DFT results

Ba2CdTe3 (space group Pnma) was studied in G0W0 from r2SCAN, where its calculated excess of the least direct gap over the band gap by G0W0, before the exciton equals 0.00 eV.
C14H12N4S2F2 (space group P-1) was studied in G0W0 from r2SCAN, where its calculated excess of the least direct gap over the band gap by G0W0, before the exciton equals 0.00 eV.
BaCdS2 (space group Pnma) was studied in G0W0 from r2SCAN, where its calculated excess of the least direct gap over the band gap by G0W0, before the exciton equals 0.00 eV.
Within G0W0 from r2SCAN, Mg4ZnO5 (space group C2/m) is found to have a calculated excess of the least direct gap over the band gap by G0W0, before the exciton of 0.54 eV.
InAlO3 (space group P6_3/mmc) was studied in G0W0 from r2SCAN, where its calculated excess of the least direct gap over the band gap by G0W0, before the exciton equals 0.43 eV.
Within G0W0 from r2SCAN, Rb6Si2O7 (space group P2_1/c) is found to have a calculated excess of the least direct gap over the band gap by G0W0, before the exciton of 0.00 eV.
Within G0W0 from r2SCAN, β-LiRhO2 is found to have a calculated excess of the least direct gap over the band gap by G0W0, before the exciton of 0.00 eV.
GaAlO3 (space group R32) was studied in G0W0 from r2SCAN, where its calculated excess of the least direct gap over the band gap by G0W0, before the exciton equals 0.16 eV.
Mg2CdSe3 (space group Cc) was studied in G0W0 from r2SCAN, where its calculated excess of the least direct gap over the band gap by G0W0, before the exciton equals 0.00 eV.
Y2WO6 (space group I-42m) was studied in G0W0 from r2SCAN, where its calculated excess of the least direct gap over the band gap by G0W0, before the exciton equals 0.21 eV.
Within G0W0 from r2SCAN, BaSr2(PO4)2 (space group R-3m) is found to have a calculated excess of the least direct gap over the band gap by G0W0, before the exciton of 0.18 eV.
BaSr2MgSi2O8 (space group P-3m1) was studied in G0W0 from r2SCAN, where its calculated excess of the least direct gap over the band gap by G0W0, before the exciton equals 0.19 eV.
HgMoO4 (space group C2/c) was studied in G0W0 from r2SCAN, where its calculated excess of the least direct gap over the band gap by G0W0, before the exciton equals 0.22 eV.
Hf3SnO8 (space group P2) was studied in G0W0 from r2SCAN, where its calculated excess of the least direct gap over the band gap by G0W0, before the exciton equals 0.14 eV.
Within G0W0 from r2SCAN, Al4SiC4 (space group Pnma) is found to have a calculated excess of the least direct gap over the band gap by G0W0, before the exciton of 0.03 eV.
Within G0W0 from r2SCAN, Ca2WMoO8 (space group I-4) is found to have a calculated excess of the least direct gap over the band gap by G0W0, before the exciton of 0.00 eV.
CsKTe3 (space group Cmc2_1) was studied in G0W0 from r2SCAN, where its calculated excess of the least direct gap over the band gap by G0W0, before the exciton equals 0.07 eV.
Within G0W0 from r2SCAN, Sc2ZrWO8 (space group I-4) is found to have a calculated excess of the least direct gap over the band gap by G0W0, before the exciton of 0.12 eV.
Within G0W0 from r2SCAN, cation-ordered wurtzite Zn3WN4 is found to have a calculated excess of the least direct gap over the band gap by G0W0, before the exciton of 0.24 eV.
Within G0W0 from r2SCAN, Y2P4O13 (space group C2/c) is found to have a calculated excess of the least direct gap over the band gap by G0W0, before the exciton of 0.02 eV.
Within G0W0 from r2SCAN, Li2PdP2O7 (space group Imma) is found to have a calculated excess of the least direct gap over the band gap by G0W0, before the exciton of 0.02 eV.
InTeSe (space group P2_1/c) was studied in G0W0 from r2SCAN, where its calculated excess of the least direct gap over the band gap by G0W0, before the exciton equals 0.14 eV.